Cu in Fm3̄m, Zn replacing Cu at the peak of the γ-surface path for a 1/6[112̄] displacement on (111) by r2SCAN (remark: not checked against measurements) → E_seg at the site nearest the fault plane, negative for binding -0.029 eV, Δγ per 1% of sites (dilute random solution estimate) -1.4 mJ/m²
amorphous HfO₂ surface with an OH density of 6.7 nm⁻², reaction HfCl4 → HfCl3* + Cl* at a full inhibitor layer of butylphosphonic acid (bound by BuPO3H2 + OH* → PC4H10O3* + H2O; 3.3 per nm²), 1.19 nm² supercell by r2SCAN+rVV10 (remark: one patch of a glass that a learned potential made) → Hf–O distance between the reacting atoms in the transition state 2.18 Å, reacting Cl-Hf distance at the transition state (shorter of two) 2.87 Å, reacting Cl-Hf distance at the transition state (longer of two) 3.01 Å
amorphous SiO₂ surface with an OH density of 4.1 nm⁻², dimethylbis(methylcyclopentadienyl)hafnium adsorbed on a full inhibitor layer of bis(dimethylamino)dimethylsilane (bound by SiMe2(NMe2)2 + H* → SiC4H12N* + C2H7N; 2.1 per nm²), less one molecule per cell,, cell footprint 1.45 nm², gas pressure set to 10 Pa by transition-state theory on HSE06-D3(BJ)//r2SCAN+rVV10 (remark: not checked against measurements; one patch of a glass that a learned potential made; the reference layer relaxed to a lower form; the slab has a lower form; with estimated vibrations) → log10 θ_eq of the intact molecule at 250 °C, neglecting reactions -5.5
C₂H₅(ads) → CH₃CH(ads) + H(ads) on the W(110) surface by harmonic transition-state theory on RPBE//rev-vdW-DF2 → log10 of the forward rate coefficient in s⁻¹ at 200 °C 9.1, log10 of the forward rate coefficient in s⁻¹ at 300 °C 9.8, log10 of the forward rate coefficient in s⁻¹ at 400 °C 10.3, log10 k_b (s⁻¹ per site, unit coverages) at 300 °C 5.0
RhAl in Pm3̄m, randomly located hydrogen interstitial defects (H_i), c = 2.8/100 per lattice site by PBEsol → electronic density of states at the Fermi energy, N(E_F) 0.34 states/(eV atom)
N dangling bond bonded to three Ga in the Al₂O₃/GaN(0001) interfacial region, 1.1 Å into the GaN from interface 2, the N face, (000-1), of GaN against Al2O3, total charge 0, reaction: among the atoms of N• + H2, a step that breaks N-H and forms N-H by r2SCAN+rVV10 (remark: one path at one site in one model; not checked against measurements) → energy of reaction (final minus initial state) 0.00 eV
amorphous In-Zn mixed oxide with a molar In-to-Zn ratio of 1:5, 60 Zn atoms, quenched sample no. 2, free of defects by r2SCAN with semicore states (remark: such values missed their lab check; a learned potential made the glass) → all-site mean magnitude of C_Q (eQV_zz/h) for ⁶⁷Zn 20.0 MHz, mean absolute ⁶⁷Zn quadrupolar coupling constant C_Q over the 47 sites coordinated by 4 O atoms 20.4 MHz, mean absolute ⁶⁷Zn quadrupolar coupling constant C_Q over the 12 sites coordinated by 5 O atoms 16.2 MHz
a-In–Ga–Zn–O with cation ratio In:Ga:Zn = 5:1:3, In atom (bonded to 5 O; 3.29 Å from the defect) at an O vacancy holding one H (charge -1; as H on metal; the missing O was bonded to 2 In, 1 Ga and 1 Zn; nearest metals In at 1.8 Å, In at 1.9 Å, In at 2.7 Å, In at 3.3 Å and Ga at 3.6 Å) by r2SCAN (remark: such values missed their lab check, which had only other elements; a learned potential made the glass; it may ionize in a larger cell; metals trap two of the electrons, and in HSE06 such forms are almost never as stable as charge +1) → ¹¹⁵In quadrupole coupling C_Q (eQV_zz/h) -207 MHz, η_Q 0.65
H-terminated Si(111) surface, one H atop each top Si atom, after Cl substitution of 2.6 H nm⁻², 1.15 nm² surface cell by r2SCAN+rVV10 (remark: this method missed its lab check on level shifts) → vacuum potential energy step change from the unmodified surface, relative to the deep-slab potential 0.57 eV
rhombohedral Sb₂Te₃, chromium-on-antimony substitution by HSE06 (remark: this method missed its lab check) → maximum stable charge state 0.00 e, minimum stable charge state -1 e
reaction of adsorbed BF with adsorbed H to form adsorbed HF and adsorbed B on iridium (211) by r2SCAN+rVV10//rev-vdW-DF2 (remark: the same calculation in rev-vdW-DF2 missed its lab check) → activation energy relative to the separately adsorbed reactants 2.10 eV
clean (110) facet of Mo, reaction Ru(EtCp)2 → C14H17Ru* + H* (by C-H scission; Ru(EtCp)2 = bis(ethylcyclopentadienyl)ruthenium) at a full inhibitor layer of acetic acid (bound by AcOH → C2H3O* + O* + ½ H2; 3.9 per nm²), less one molecule per cell,, 1.54 nm² supercell by r2SCAN+rVV10 → q_B(reacting Mo, TS) from Bader charge analysis 0.61 e, q_B(reacting C, TS) from Bader charge analysis -0.35 e, q_B(reacting H, TS) from Bader charge analysis -0.21 e
amorphous Ga2O3, Ga atom (neighbours O at 1.92, 1.92, 1.97 and 1.99 Å; nearest metal Ga at 2.95 Å; 1.7 Å from the defect) with the most spin in its sphere at an O vacancy (charge +1; the missing O was bonded to 3 Ga; nearest metals Ga at 1.7 Å, Ga at 1.9 Å, Ga at 2.0 Å, Ga at 3.1 Å and Ga at 3.4 Å) by HSE06 on r2SCAN geometries (remark: not checked against measurements; a learned potential made the glass; this method's Ga and In couplings were 30 to 70% too small in two measured radicals; the isotropic part lacks core polarization; this form is never the stable one in HSE06) → ⁶⁹Ga Fermi-contact hyperfine constant 2041 MHz, ⁶⁹Ga principal hyperfine coupling (smallest in magnitude) 1990 MHz, ⁶⁹Ga hyperfine principal value (intermediate in magnitude) 1991 MHz, principal ⁶⁹Ga hyperfine coupling constant of largest magnitude 2142 MHz
H-free amorphous silicon oxycarbide with 9 at.% C (Si₄₂C₁₀O₆₄ model), reaction Si-O + NH3 → Si-NH2 + H-O of one molecule with one Si-O bond, for cleavage of one 1.67 Å bond selected for a low transition-state energy, where the attacked Si has 4 O neighbors and the departing O has 2 Si neighbors, with an Si–O–Si angle of 158° by r2SCAN on r2SCAN+rVV10 geometries (remark: not checked against measurements; the glass is a bond-switching model; other bonds change too) → insertion energy of the intact molecule from the gas phase to a site beside the bond in the empty glass -0.96 eV
aqueous species In(C₂H₄NO₂)₂(H₂O)₂⁺, octahedral, singlet, ligand bound by 2 amine N and 2 carboxyl O; ligand, in any protonation state: glycinate by ωB97M-V/SMD//B3LYP-D4 with no outer waters → net atomic charge of indium from intrinsic atomic orbitals 1.59 e, mean intrinsic atomic orbital charge per glycinate ligand -0.47 e, IAO charge per coordinated H2O (avg.) 0.17 e, IAO partial charge of the most positively charged hydrogen atom 0.442 e
an adatom of N on free-standing monolayer 1T-HfS2 by HSE06 (remark: the same atoms are lower as another defect; such sites, shapes and spins missed their lab check) → N height above the top atomic layer in charge state 0 0.80 Å, N Bader charge, charge state 0 -1.01 e, overall spin moment when the charge is -1 0.0 Bohr magnetons, d_NN(N–S), q = -1 1.66 Å, N height above the top atomic layer in charge state -1 0.69 Å, N Bader charge, charge state -1 -1.22 e